{"formula": "Be3KNa2Sb3", "sg": "#189", "xc": "HSEsol", "enthalpy of formation [eV atom⁻¹]": -0.3}
{"formula": "B14Se5", "sg": "#5", "xc": "r2SCAN+rVV10", "magnetic moment per atom [μB/atom]": 0.0}
{"formula": "Rb2BrF", "sg": "R-3m", "xc": "r2SCAN+rVV10", "calculated E_gap [eV]": 4.7}
{"formula": "dichromium pentafluoride (Cr2F5)", "sg": "#15", "xc": "DFT-r2SCAN", "exchange splitting of the conduction band minimum [eV]": 0.00}
{"formula": "tetragonal titanium dihydride", "xc": "DFT-PBE", "crystal density [g cm⁻³]": 3.84, "E_hull (compound itself excluded from the hull) [meV/atom]": -64, "energy of cohesion [eV atom⁻¹]": 3.77, "electronic density of states at the Fermi level N(EF) [per eV per atom]": 0.35, "expt.": "density 3.91 g/cm³ (face-centred tetragonal); TiH2 (phase not stated): cohesive energy 3.59 eV per atom"}
{"formula": "BiMoI4Br2", "sg": "C2", "xc": "r2SCAN+rVV10", "enthalpy of formation [eV atom⁻¹]": -0.5}
{"formula": "CoCsO4Ti", "sg": "#59", "xc": "r2SCAN+rVV10", "enthalpy of formation [eV atom⁻¹]": -2.4}
{"formula": "Be5Ir3", "sg": "#65", "xc": "DFT-PBE", "enthalpy of formation [eV atom⁻¹]": -0.5}
{"formula": "H2Se4TaV", "sg": "#187", "xc": "r2SCAN+rVV10", "average volume per atom [Å^3/atom]": 16}
{"formula": "Ba2K3MgSb3", "sg": "#38", "xc": "DFT-HSE06", "magnetic moment per atom [μB/atom]": 0.0}
{"formula": "CoNaO3Rb", "sg": "#11", "xc": "r2SCAN+U", "enthalpy of formation [eV atom⁻¹]": -1.3}
{"formula": "HKN2Si", "sg": "#64", "xc": "r2SCAN+rVV10", "enthalpy of formation [eV atom⁻¹]": -0.9}